FeVO$_3$ [R$\bar{3}$, No. 148]
functional: r2SCAN+U
volume per atom: 10.1 Å^3/atom

CdHf2O5 [Cc]
functional: r2SCAN
density ρ: 8.69 g/cm³
energy relative to competing phases: 56 meV atom⁻¹
cohesive energy per atom: 6.61 eV atom⁻¹

Th2Fe2In [P-6m2]
functional: r2SCAN
density ρ: 9.37 g/cm³
cohesive energy per atom: 4.72 eV atom⁻¹
density of states at the Fermi level: 0.737 per eV per atom

CdMn$_3$S$_4$ [P3m1, No. 156]
functional: r2SCANh
calculated direct band gap: 3.06 eV
density ρ: 3.70 g/cm³
energy relative to competing phases: 9 meV atom⁻¹

VMnIn$_2$ [P4/mmm, No. 123]
functional: r2SCAN
density ρ: 7.52 g/cm³
energy relative to competing phases: 108 meV atom⁻¹
cohesive energy per atom: 3.19 eV atom⁻¹
density of states at the Fermi level: 0.36 per eV per atom

AlMo$_3$N$_5$ [Pmm2, No. 25]
functional: r2SCAN
volume per atom: 10.1 Å^3/atom

VCu$_2$Au [Pbcm, No. 57]
functional: r2SCAN
formation energy: -0.05 eV atom⁻¹

FeCoAu2 [P4/nmm]
functional: r2SCAN
volume per atom: 14.7 Å^3/atom

BaFeSbSe$_4$ [P2$_1$/c, No. 14]
functional: r2SCAN
formation energy: -0.93 eV atom⁻¹

Ti$_2$SeS$_2$ [Cmc2$_1$, No. 36]
functional: r2SCAN+rVV10
density ρ: 4.43 g/cm³
energy relative to competing phases: 21 meV atom⁻¹
cohesive energy per atom: 5.29 eV atom⁻¹
density of states at the Fermi level: 0.44 per eV per atom

Sc$_3$RhB$_2$ [Pbcm, No. 57]
functional: PBEsol
density ρ: 4.90 g/cm³
density of states at the Fermi level: 0.70 per eV per atom

NaCl-type CdS
functional: r2SCAN+rVV10
density ρ: 6.00 g/cm³
energy relative to competing phases: 38 meV atom⁻¹
cohesive energy per atom: 2.95 eV atom⁻¹
experimental value: CdS (P63mc): density 4.82 g/cm³ (300 K), cohesive energy 538 kJ/mol (heats of formation)

NbV$_2$C$_2$(01$\bar{1}$8) surface [R$\bar{3}$m, No. 166]
functional: r2SCAN
work function: 3.77 eV

Ga$_2$O [P2$_1$/c, No. 14]
functional: r2SCAN
volume per atom: 16.9 Å^3/atom

CoPd5Pb2Bi2Se4 [P1]
functional: r2SCAN
volume per atom: 22.0 Å^3/atom

Cs$_3$MgInSn$_3$ [Pnma, No. 62]
functional: HSE06
calculated direct band gap: 0.94 eV
calculated band gap in the presence of spin-orbit coupling: 0.89 eV

NbMnSi [Pnma], (013) surface
functional: r2SCAN
work function: 4.33 eV

Ti2Ni3Bi3 [Imm2]
functional: r2SCAN+rVV10
volume per atom: 19.8 Å^3/atom

Ti$_6$Fe$_7$Zn$_5$ [P$\bar{3}$m1, No. 164], without spin polarization
functional: r2SCAN
formation energy: 0.01 eV atom⁻¹

LaAu$_2$InO$_4$ [P$\bar{1}$, No. 2]
functional: r2SCAN
formation energy: -1.75 eV atom⁻¹

AlSi$_2$Bi [R3m, No. 160]
functional: r2SCAN+rVV10
volume per atom: 26.0 Å^3/atom

PtVSbS$_6$ [P$\bar{1}$, No. 2]
functional: HSE06+D3
magnetic moment: 0.00 μB per atom

HgBrF$_2$ [P$\bar{3}$m1, No. 164]
functional: r2SCAN
calculated bandgap energy: 0.00 eV

Ga5TiO4 [P-1]
functional: r2SCAN
volume per atom: 15.1 Å^3/atom

FeNi$_3$ [P6$_3$/mmc, No. 194]
functional: r2SCAN
formation energy: -0.11 eV atom⁻¹

MoRu$_{40}$Si$_{39}$ [I4/m, No. 87]
functional: r2SCAN
remark: the magnetic order is undecided
magnetic moment: 0.03 μB per atom

TiCr2In [Fm-3m]
functional: r2SCAN
maximum atomic magnetic moment μ$_{max}$: 3.52 μB
saturation magnetic polarisation J$_s$: 0.17 T
absolute value of the spin polarization at E$_F$: 100 %
energetic preference for ferromagnetism over the lowest-lying alternative ordering: -197 meV per magnetic atom

BiSb(012) surface [Pmma, No. 51]
functional: r2SCAN+D4
work function: 4.26 eV

Y$_2$WN$_4$ [I4/mmm, No. 139]
functional: r2SCAN
volume per atom: 13.1 Å^3/atom

BaSrZrO$_4$ [Cmcm, No. 63]
functional: r2SCAN
magnetic moment: 0.00 μB per atom

Pb$_2$MnO$_3$ [Pmmn, No. 59]
functional: r2SCAN+U+rVV10
magnetic moment: 0.00 μB per atom

Pr2Cd3Sb4 [P-3m1]
functional: r2SCAN+rVV10
volume per atom: 30.8 Å^3/atom